Calculated properties

At the SCAN level, BaCaGe2O6 (space group Fm-3m) shows a formation enthalpy of -2.39 eV atom⁻¹.